First-principles data

Task: estimate the HSE06 result for Ti at a substitutional site in germanium (Ge) (neutral charge state) (remark: from a small supercell, whose images affect the defect strongly).
Answer: shortest Ti–Ge distance around Ti (×4) 2.52 Å and Ti–Ge stretching force constant for the 4 nearest Ge neighbors 7.6 eV/Å²